First-principles data

| formula | symmetry | method | c-axis electron effective mass [mₑ] | electron effective mass along a [mₑ] | m_e*[010] [mₑ] |
|---|---|---|---|---|---|
| Cs2PdSeS | Imm2 | r2SCAN+rVV10 | 1.1 | 1.2 | 6.0 |